Calculated properties

## V3AsSe3 (P63/m, hexagonal)
r²SCAN results
formation energy: -0.87 eV per atom